Computed values

Calculations on GeNbSi3W in No. 99 with LDA yield a N(E) within ~0.4 eV of EF of 0.257 states/eV per atom.
With HISS, we obtain for a neutral Rh-on-Mn antisite in Ca2MnRh3 in R-3m (36-atom cell) a N(E) within ~0.4 eV of EF of 0.328 states/eV per atom, a spin polarization ratio near the Fermi energy of 1.65 %, a net magnetic moment of the simulation cell (spin only) of 2.94 μ_B and a maximum spin magnetic moment on a single atom of 4.227 μ_B.